{"formula": "zinc-blende tin carbide", "xc": "PBE", "density [g/cm³]": 6.628, "mean distance to the nearest neighbour [Å]": 2.199, "lattice constant a [Å]": 5.079, "mean distance from the Sn site to its 4 nearest neighbours [Å]": 2.199}
{"formula": "diamond-cubic germanium", "sg": "Fd-3m", "xc": "r²SCAN", "calculated band gap [eV]": 0.29}
{"formula": "In4GaAlN6", "sg": "Cm", "xc": "optB88-vdW", "mean electron effective mass [electron masses]": 0.08}
{"formula": "LaBiCr2O6", "sg": "R3", "case": "at 5 GPa", "xc": "HSE06", "calculated band gap [eV]": 3.53}
{"formula": "Cs2CdPbBr6", "sg": "Fm-3m", "case": "-1% biaxial strain in the (001) plane", "xc": "PBE", "mean electron effective mass [electron masses]": 0.26}
{"formula": "TiTaNb2Co8", "sg": "R3m", "xc": "PBEsol", "formation energy [eV per atom]": -0.25}
{"formula": "CdZnSi2S6", "sg": "R3", "xc": "PBEsol", "lattice constant a [Å]": 6.002, "lattice constant c [Å]": 17.72, "density [g/cm³]": 3.843, "mean distance to the nearest neighbour [Å]": 2.280, "shortest distance from Cd to its first shell of neighbours [Å]": 2.536, "longest distance from Cd to its first shell of neighbours [Å]": 2.536}
{"formula": "In4PAs2Sb", "sg": "Amm2", "xc": "PET-OMat-S (machine-learned potential)", "elastic Debye temperature [K]": 226.5}